Ba6Cr3O14 (P3) was studied in SevenNet-l3i5 (machine-learned potential) (remark: without LO-TO splitting), where its top zone-centre optical mode equals 879 cm⁻¹.
Within GAM, LiInGeS₄ (I4̄) (remark: without LO-TO splitting) is found to have a top zone-centre optical mode of 379 cm⁻¹.
Within vdW-DF2, barium thioaluminate (BaAl₂S₄) (I422) (remark: without LO-TO splitting) is found to have a top zone-centre optical mode of 481 cm⁻¹.
Y3Ni2AuAl3 (P-62m) was studied in SevenNet-0 (machine-learned potential) (remark: without LO-TO splitting), where its top zone-centre optical mode equals 271 cm⁻¹.
Zr₄Mo₇Ge₆ (Im3̄m) was studied in MACE-MPA-0 (machine-learned potential) (remark: without LO-TO splitting), where its top zone-centre optical mode equals 217 cm⁻¹.
Within PBEsol, LaScO3 (R-3c) (on the lattice of LaAlO3) (remark: without LO-TO splitting) is found to have a top zone-centre optical mode of 921 cm⁻¹.
Within MACE-MPA-0 (machine-learned potential), Hf₄Ni₃ (P6/mmm) (remark: without LO-TO splitting) is found to have a top zone-centre optical mode of 210 cm⁻¹.
Co₂BC₃ (Fmmm) was studied in PBEsol (remark: without LO-TO splitting), where its top zone-centre optical mode equals 1417 cm⁻¹.